Relaxed structures from a DFT study of interstitial C near the interface of Al2O3 on 4H-SiC(0001)

They can include metastable forms and reference structures, such as a clean host or a free molecule. Learned potentials proposed many of the starting structures, and made any amorphous part.

A periodic cell (Al100C151H8O162Si150, charge +2), relaxed in HSE06:
571
Lattice="10.6706 11.0892 0 -11.5242 11.0892 0 0.2194 0.2714 24.2736" pbc="T T T"
C -3.353 11.882 0.119
C 7.742 11.878 0.137
C -0.781 3.073 0.225
C -3.791 3.74 0.225
C -4.619 6.649 0.233
C 0.432 8.204 0.203
C -2.422 8.909 0.245
C -5.517 9.621 0.184
C 5.578 9.621 0.191
C -1.208 14.165 0.232
C -4.221 14.828 0.221
C -7.252 15.522 0.184
C 3.847 15.519 0.186
C -5.048 17.738 0.234
C 0.002 19.29 0.219
C 0.048 0.08 0.3
C -7.675 7.505 0.276
C 3.42 7.508 0.274
C -8.517 10.47 0.28
C 2.581 10.472 0.279
C -0.376 11.177 0.286
C -6.36 12.6 0.32
C 4.739 12.6 0.326
C -2.855 19.993 0.263
C 2.207 2.329 0.374
C 1.281 5.228 0.369
C -1.646 5.972 0.43
C 1.78 13.419 0.376
C 0.855 16.316 0.374
C -2.073 17.061 0.436
Si -2.499 2.513 0.802
Si -6.366 6.184 0.773
Si 4.729 6.184 0.772
Si -4.209 8.396 0.792
Si 6.886 8.393 0.801
Si -5.047 11.349 0.804
Si 6.049 11.347 0.815
Si -2.927 13.603 0.797
Si -5.927 14.352 0.849
Si 0.45 1.831 0.887
Si -3.374 5.442 0.912
Si 1.695 7.007 0.866
Si -7.184 9.201 0.904
Si 3.912 9.201 0.906
Si -10.231 9.891 0.895
Si 0.865 9.894 0.885
Si -2.103 10.676 0.852
Si 8.992 10.672 0.867
Si 0.024 12.924 0.888
Si 5.173 14.352 0.853
Si -3.802 16.531 0.91
Si 1.269 18.096 0.872
Si 2.625 4.047 1.006
Si -1.191 7.694 0.983
Si -8.043 12.153 0.99
Si 3.055 12.155 0.991
Si 2.201 15.137 1.009
Si -1.619 18.781 0.998
Si -0.401 4.732 1.056
Si -0.827 15.824 1.063
C -2.507 2.514 2.732
C -6.37 6.219 2.71
C 4.725 6.218 2.708
C -4.198 8.433 2.713
C 6.897 8.432 2.72
C -5.064 11.38 2.724
C 6.031 11.379 2.734
C -2.934 13.604 2.728
C 0.48 1.796 2.781
C -3.375 5.464 2.796
C 1.739 6.96 2.772
C -1.226 7.701 2.839
C -7.216 9.197 2.778
C 3.879 9.198 2.78
C -10.193 9.918 2.784
C 0.904 9.92 2.776
C -2.083 10.663 2.752
C 9.011 10.66 2.764
C -8.062 12.14 2.832
C 3.035 12.141 2.835
C 0.056 12.887 2.783
C -5.932 14.352 2.752
C 5.166 14.351 2.759
C -3.801 16.554 2.794
C 1.315 18.05 2.779
C 2.606 4.018 2.85
C -0.391 4.733 2.886
C 2.182 15.108 2.855
C -0.815 15.825 2.892
C -1.652 18.789 2.851
Si -1.238 1.295 3.397
Si -2.111 4.226 3.434
Si -5.089 4.989 3.391
Si 3.036 5.752 3.412
Si -2.946 7.198 3.405
Si -5.92 7.943 3.355
Si 5.176 7.94 3.356
Si -8.919 8.685 3.412
Si 2.175 8.683 3.406
Si -0.809 9.435 3.413
Si -3.789 10.157 3.373
Si 7.305 10.155 3.382
Si -6.762 10.904 3.411
Si 4.333 10.904 3.415
Si -9.778 11.64 3.42
Si 1.319 11.641 3.419
Si -1.664 12.386 3.392
Si -4.642 13.11 3.363
Si 6.456 13.11 3.369
Si -7.621 13.871 3.433
Si 3.476 13.872 3.439
Si -2.537 15.317 3.433
Si -5.516 16.078 3.386
Si 2.611 16.844 3.417
Si -3.373 18.286 3.409
Si -1.235 20.524 3.423
Si 0.9 3.503 3.46
Si 0.048 6.471 3.455
Si 0.475 14.594 3.464
Si -0.375 17.563 3.464
C 0.9 3.502 5.335
C -2.103 4.235 5.32
C 3.033 5.736 5.306
C 0.043 6.463 5.331
C -2.949 7.205 5.298
C -5.929 7.945 5.267
C 5.167 7.94 5.266
C 2.175 8.679 5.3
C -0.809 9.432 5.302
C -3.795 10.158 5.275
C 7.296 10.157 5.286
C -6.779 10.901 5.298
C 4.313 10.901 5.306
C -9.775 11.64 5.308
C 1.322 11.638 5.311
C -1.663 12.385 5.295
C 9.432 12.383 5.299
C -4.651 13.113 5.271
C 6.444 13.111 5.28
C -7.631 13.861 5.315
C 3.464 13.861 5.325
C 0.476 14.594 5.34
C -2.526 15.329 5.319
C -5.512 16.078 5.283
C 5.582 16.079 5.292
C 2.608 16.83 5.311
C -0.378 17.559 5.34
C -3.375 18.293 5.301
C 1.753 19.773 5.306
C -1.237 20.524 5.312
Si 0.469 1.777 5.936
Si 2.61 4.005 5.93
Si -0.39 4.733 5.939
Si -3.379 5.48 5.918
Si 4.743 6.22 5.912
Si 1.748 6.955 5.933
Si -1.241 7.703 5.921
Si -4.228 8.439 5.91
Si 6.868 8.433 5.912
Si -7.207 9.176 5.918
Si 3.886 9.168 5.908
Si 0.897 9.909 5.923
Si -2.094 10.66 5.912
Si 8.999 10.66 5.922
Si -5.073 11.389 5.906
Si 6.019 11.389 5.915
Si -8.064 12.132 5.92
Si 3.03 12.133 5.926
Si 0.042 12.868 5.934
Si -2.955 13.607 5.92
Si 8.142 13.602 5.927
Si -5.92 14.353 5.912
Si 5.177 14.352 5.919
Si 2.184 15.102 5.934
Si -0.814 15.83 5.942
Si -3.805 16.57 5.92
Si 4.315 17.319 5.919
Si 1.329 18.054 5.944
Si -1.668 18.796 5.928
Si 0.472 21.004 5.93
C 0.469 1.775 7.821
C 2.608 3.998 7.816
C -0.393 4.73 7.824
C -3.371 5.486 7.801
C 4.744 6.214 7.801
C 1.74 6.943 7.817
C -1.241 7.705 7.803
C -4.234 8.44 7.8
C 6.862 8.431 7.801
C -7.215 9.179 7.815
C 3.877 9.163 7.805
C 0.898 9.899 7.813
C -2.095 10.66 7.802
C 8.989 10.66 7.812
C -5.084 11.385 7.793
C 5.999 11.384 7.812
C -8.067 12.134 7.804
C 3.02 12.134 7.826
C 0.045 12.868 7.825
C -2.961 13.609 7.809
C 8.132 13.6 7.821
C -5.918 14.356 7.801
C 5.176 14.354 7.815
C 2.183 15.104 7.824
C -0.813 15.83 7.826
C -3.796 16.576 7.805
C 4.316 17.321 7.811
C 1.325 18.048 7.831
C -1.67 18.799 7.808
C 0.471 20.997 7.816
Si -0.827 2.998 8.436
Si 1.318 5.214 8.445
Si -1.667 5.984 8.435
Si -4.642 6.715 8.442
Si 3.449 7.427 8.419
Si 0.463 8.174 8.448
Si -2.529 8.931 8.427
Si 8.565 8.931 8.438
Si 5.585 9.649 8.436
Si -8.496 10.416 8.445
Si 2.597 10.395 8.427
Si -0.38 11.131 8.43
Si -3.392 11.88 8.426
Si 7.695 11.875 8.448
Si -6.355 12.628 8.415
Si 4.733 12.631 8.427
Si -9.342 13.362 8.44
Si 1.749 13.388 8.437
Si -1.255 14.099 8.424
Si -4.221 14.867 8.448
Si 6.883 14.867 8.448
Si -7.205 15.577 8.428
Si 3.9 15.596 8.426
Si -2.094 17.08 8.442
Si -5.074 17.794 8.446
Si -0.815 22.223 8.432
Si -5.509 9.667 8.453
Si 0.893 16.328 8.456
Si 3.031 18.548 8.453
Si 0.036 19.274 8.45
C -0.849 2.981 10.321
C 1.313 5.189 10.35
C -1.65 6.001 10.31
C -4.63 6.713 10.326
C 3.43 7.403 10.302
C -2.533 8.937 10.305
C 8.552 8.938 10.322
C 5.562 9.627 10.339
C -8.502 10.431 10.35
C 2.599 10.395 10.349
C -0.369 11.118 10.325
C -3.413 11.873 10.322
C -6.356 12.64 10.287
C 4.71 12.644 10.345
C -1.27 14.088 10.302
C -7.207 15.565 10.325
C 3.913 15.597 10.317
C -2.077 17.098 10.318
C -5.071 17.787 10.338
C 0.04 19.268 10.348
C -0.822 22.211 10.314
C 0.473 8.162 10.358
C -5.521 9.662 10.364
C 7.644 11.864 10.36
C -9.341 13.366 10.351
C 1.752 13.413 10.372
C -4.212 14.889 10.367
C 6.89 14.888 10.364
C 0.891 16.32 10.366
C 3.021 18.546 10.356
Si 2.996 12.137 10.842
Si 0.459 1.762 10.896
Si 2.616 3.993 10.938
Si -0.421 4.722 10.929
Si 4.748 6.202 10.923
Si 1.736 6.894 10.944
Si 3.864 9.098 10.884
Si -2.115 10.653 10.878
Si 8.977 10.658 10.908
Si -8.045 12.157 10.946
Si 0.017 12.869 10.877
Si -2.983 13.594 10.88
Si 8.106 13.589 10.908
Si -5.912 14.35 10.914
Si 5.196 14.379 10.904
Si 2.218 15.169 10.948
Si -0.846 15.824 10.934
Si 4.343 17.333 10.929
Si 0.463 20.988 10.946
Si -3.319 5.549 11.024
Si -1.257 7.72 10.95
Si -4.233 8.428 10.985
Si 6.86 8.41 10.989
Si -7.232 9.184 10.957
Si 0.897 9.874 10.97
Si 5.918 11.344 10.971
Si -5.129 11.391 10.97
Si -3.746 16.631 11.028
Si 1.313 18.04 10.968
Si -1.68 18.821 10.964
H 0.027 12.825 12.35
H 0.48 1.714 12.373
H 4.702 6.192 12.413
H 4.346 17.311 12.419
O -0.507 4.692 12.514
O -2.053 10.709 12.519
O 9.059 10.75 12.543
O -3.095 13.519 12.545
O -0.953 15.734 12.519
O 2.778 4.001 12.623
O 1.829 6.83 12.61
O -1.372 7.901 12.61
O -4.202 8.285 12.584
O 6.868 8.309 12.604
O 3.775 8.995 12.552
O -7.362 9.294 12.61
O 0.939 9.692 12.637
O 5.549 11.298 12.588
O -5.342 11.466 12.606
O 2.671 12.015 12.64
O -7.897 12.256 12.622
O 7.989 13.529 12.573
O -5.92 14.275 12.587
O 5.241 14.336 12.587
O 2.47 15.382 12.612
O 1.389 18.029 12.64
O -1.799 19.009 12.62
O 0.443 20.809 12.592
O -3.108 5.713 12.658
O -3.526 16.806 12.66
Al 4.538 10.247 13.548
Al -6.852 10.868 13.486
C 2.495 12.901 13.546
Al -7.509 13.966 13.542
Al -3.033 7.408 13.555
Al 2.093 8.357 13.633
Al -1.061 9.422 13.647
Al -2.205 15.181 13.625
Al -3.42 18.532 13.552
Al -1.688 4.166 13.682
Al -1.997 12.109 13.72
Al 9.139 12.173 13.728
Al -4.636 13.422 13.725
Al 3.81 14.445 13.668
Al 1.588 19.675 13.667
Al -1.385 20.565 13.693
Al 6.546 13.548 13.838
Al 2.565 5.352 13.94
Al 2.115 16.695 13.896
O -0.773 2.654 14.139
O -1.21 13.672 14.084
O -0.667 11.074 14.389
O 10.45 11.156 14.42
O 1.569 12.601 14.436
O -3.294 3.837 14.622
O -2.448 8.895 14.616
O 2.875 9.981 14.554
O -8.381 10.18 14.605
O -3.572 12.104 14.592
O 7.525 12.135 14.59
O -6.398 12.996 14.617
O -3.79 14.846 14.565
O -2.855 20.022 14.62
O 3.947 4.355 14.73
O 2.895 7.02 14.718
Al 1.01 10.628 14.722
O 4.848 13.272 14.716
O 2.439 18.292 14.732
O 0.518 8.817 14.789
O 3.584 15.767 14.816
O 0.044 19.947 14.784
Al -10.036 11.046 14.897
O -9.508 12.757 14.883
O 0.893 15.63 14.924
O 1.274 4.531 14.973
Al 0.215 13.956 14.984
Al 0.703 2.787 15.072
O -1.289 5.292 15.059
O -5.943 10.457 15.136
O -1.715 16.214 15.063
O 5.313 10.298 15.166
O -3.834 17.889 15.235
O -3.483 6.823 15.25
Al -3.56 16.196 15.731
Al -3.078 5.183 15.761
Al -4.416 11.175 15.778
Al 6.774 11.18 15.816
Al 0.176 5.485 16.006
Al -0.259 16.576 15.976
Al -7.278 9.629 16.066
Al 3.901 9.589 16.123
Al -2.958 8.387 16.238
Al -6.776 12.465 16.248
Al -3.348 19.467 16.234
Al 4.418 12.58 16.276
Al -7.055 15.469 16.415
Al 2.869 7.149 16.482
O 0.674 10.731 16.54
Al 4.063 15.587 16.51
Al 2.412 18.292 16.498
O -0.141 2.406 16.649
O 1.008 6.901 16.611
O -0.435 13.482 16.573
O 0.546 17.999 16.579
Al -0.05 19.736 16.612
Al 0.397 8.599 16.667
O -10.524 10.703 16.651
O -5.259 15.454 16.748
O -6.571 8.02 16.842
O 4.557 7.982 16.841
O 2.355 8.893 16.839
O 5.84 15.489 16.824
O -8.794 8.909 16.858
O -3.726 10.016 16.897
O 7.436 10.028 16.937
O 3.535 11.176 16.904
O -5.113 12.473 16.88
O 6.049 12.485 16.921
O -7.617 11.129 17.035
O -1.381 8.465 17.142
O -7.45 13.863 17.142
O 3.616 13.922 17.133
O -1.803 19.538 17.162
O -2.151 5.098 17.336
O 3.28 5.528 17.263
O -2.6 16.161 17.32
O 2.829 16.679 17.318
Al -0.128 12.045 17.549
Al 0.239 0.977 17.612
O -0.037 15.796 17.62
O 0.394 4.714 17.659
O -3.803 7.456 17.723
Al -4.642 14.02 17.698
Al -1.446 14.67 17.727
O -4.215 18.532 17.708
Al -1.014 3.586 17.789
Al 1.994 10.488 17.788
Al 6.474 14.065 17.754
Al -9.173 10.463 17.868
O -2.938 13.701 18.027
O 8.143 13.758 18.149
Al -5.47 7.791 18.224
Al 5.659 7.78 18.231
O 1.491 12.198 18.334
Al 1.929 5.163 18.442
Al -2.441 6.506 18.381
O -9.658 12.207 18.395
Al -2.861 17.57 18.366
O -1.37 11.214 18.509
Al 1.465 16.276 18.452
O 0.601 9.074 18.582
O 9.658 11.233 18.568
Al -8.216 13.204 18.589
Al 2.885 13.24 18.609
O 0.161 20.156 18.634
Al -3.976 10.315 18.68
Al 7.165 10.324 18.711
O -5.547 9.49 18.902
O 5.571 9.498 18.877
Al -1.182 9.108 18.983
Al -1.612 20.155 19.002
O -0.407 2.593 19.234
O 2.42 3.559 19.227
O -0.831 13.678 19.169
O 1.962 14.659 19.227
O 2.742 10.002 19.28
O -1.264 7.269 19.432
O -8.402 10.014 19.363
Al -2.337 12.529 19.362
Al 8.746 12.558 19.435
O -5.329 14.554 19.355
O 5.745 14.563 19.389
O -1.688 18.325 19.433
O -5.732 6.469 19.53
O 5.373 6.469 19.529
O -4.104 11.914 19.507
O -6.895 12.28 19.489
O 4.206 12.284 19.462
O -2.89 9.326 19.606
O 8.203 9.29 19.634
O 6.967 11.914 19.565
O 1.727 6.451 19.683
Al -6.788 10.468 19.692
Al 4.337 10.467 19.69
O 1.262 17.535 19.706
O -2.953 5.531 19.771
Al 1.812 8.445 19.816
O -3.38 16.605 19.765
Al 1.36 19.524 19.854
Al -4.61 5.138 19.969
Al -5.035 16.214 19.956
Al 1.052 2.837 20.137
Al 0.591 13.94 20.134
Al 5.502 13.148 20.482
Al -5.61 13.168 20.472
O -7.704 8.142 20.607
O 3.407 8.163 20.601
Al -1.655 6.308 20.936
O -0.877 9.714 20.946
Al -2.091 17.383 20.939
O 1.106 12.46 21.035
O -1.308 20.793 20.973
Al -6.671 6.902 21.086
Al 4.429 6.908 21.076
O -9.99 12.456 21.068
O 0.688 4.189 21.191
O -1.888 12.262 21.176
O 9.205 12.264 21.224
O 0.235 15.277 21.197
Al 1.512 5.822 21.434
Al -2.57 9.2 21.409
Al 8.526 9.188 21.434
O 4.519 10.344 21.449
O 1.383 9.112 21.498
O -6.583 10.334 21.453
Al -0.359 11.361 21.496
Al 10.737 11.356 21.512
Al 1.073 16.91 21.45
O 0.95 20.171 21.538
O 3.425 5.487 21.613
O 3.991 13.641 21.609
O -7.1 13.659 21.611
O 2.995 16.564 21.614
O -0.058 6.858 21.733
O -2.809 7.414 21.716
O -3.242 18.489 21.721
O -4.637 5.159 21.796
O -4.314 13.433 21.787
O 6.787 13.437 21.806
O -5.074 16.24 21.787
O -0.504 17.935 21.754
O -5.36 7.887 21.864
O 5.734 7.888 21.867
O -1.841 4.707 22.019
O -3.822 10.373 21.958
O 7.275 10.368 21.976
O -2.28 15.787 22.023
Al -8.064 9.332 22.057
Al 3.034 9.338 22.055
Al -8.525 12.532 22.149
Al 2.558 12.532 22.146
Al -3.251 12.043 22.371
Al 7.84 12.038 22.4
Al -3.429 3.968 22.535
Al 0.009 8.537 22.524
Al -5.334 9.607 22.494
Al 5.761 9.605 22.503
Al -3.867 15.051 22.531
Al -0.431 19.619 22.547
Al -4.202 6.798 22.581
Al -7.585 15.166 22.63
Al 3.512 15.157 22.631
Al -4.637 17.878 22.581
Al -0.251 4.214 22.741
Al -0.692 15.311 22.753
O -7.568 8.039 23.135
O 3.525 8.048 23.134
O -1.726 9.163 23.12
O -8.336 10.96 23.055
O 2.76 10.962 23.051
O -0.033 11.46 23.146
O -2.166 20.231 23.14
O 2.615 2.818 23.194
O 1.228 5.262 23.229
O -11.139 11.42 23.162
O 2.183 13.906 23.194
O 0.801 16.346 23.235
H -6.166 12.868 23.5
H 4.934 12.865 23.506
H -1.378 6.286 23.616
H -1.8 17.382 23.622
